Calculated properties

| Compound | Space group | System | Theory | Remark | Result |
|---|---|---|---|---|---|
| orthorhombic GaB3P4 | Amm2 | - | DFT-r2SCAN | - | G_Hill 89.86 GPa; Young's modulus E in the Hill approximation 218.2 GPa; GaP–BP mixing energy (P42/mnm endmembers as reference) 197.0 meV per atom; Poisson's ratio (Voigt–Reuss–Hill average) 0.214; hardness (Vickers, empirical estimate) 13.57 GPa; polycrystalline P-wave velocity 8.715 km/s |
| tetragonal Al5Cu3Co(100) | I-4m2 | thickness t = 6.0 Å | DFT-HSE06 | - | net magnetic moment μ 0.10 μB/atom |
| CuPd3Ba3 | - | film with its surfaces parallel to the (001) planes, approximately 15 Å thick, indexed in the ordered unit cell, with Rh on the outermost Pd sites | HSEsol+SOC | - | theoretical band gap 0.00 eV |
| Mg2Y | I41/amd | (001) surface, 13.8 Å film | mBEEF | - | workfunction 3.06 eV |
| monoclinic TaRb2F2Br4 | C2/m | - | DFT-r2SCAN | - | unit-cell parameter a 9.553 Å; lattice parameter b 10.59 Å; c-axis length 7.019 Å |
| orthorhombic Fe4MnB2P | Fmmm | - | PBEsol+DMFT | - | maximum PM-phase persistent d-shell moment 1.615 Bohr magnetons; largest instantaneous d-shell moment m_inst 2.405 Bohr magnetons |
| Ba2Pt3 | C2/c | neutral Pt interstitial, 30-atom cell, Ba-rich | DFT-HSE06 | doubtful: it includes the strain energy of another functional's geometry | E_f 2.74 eV |
| orthorhombic Al2In5N2P5 | Imm2 | - | DFT-r2SCAN | - | unit-cell parameter a 3.865 Å; lattice parameter b 3.942 Å; c-axis length 38.17 Å |